First-principles data

formula, case, functional, remark, molecular adsorption energy (negative if bound) [eV]
amorphous HfO2 with 6.7 OH per nm², "trichloro(cyclopentadienyl)hafnium adsorbed on a full inhibitor layer of acetylacetone (enol) (bound by Hacac + OH* → C5H7O2* + H2O; 3.3 per nm²), less one molecule per cell,, 1.19 nm² cell", ωB97M-V//r²SCAN+rVV10, not checked against measurements; one patch of a glass that a learned potential made, -0.59
bare Cu(111), "trichloro(cyclopentadienyl)hafnium adsorbed on a full inhibitor layer of acetic acid (bound by AcOH → C2H3O2* + ½ H2; 6.7 per nm²), less one molecule per cell,, 1.48 nm² cell", r²SCAN+rVV10, "not checked against measurements; the adsorbed precursor has a lower state, perhaps behind a barrier", -0.50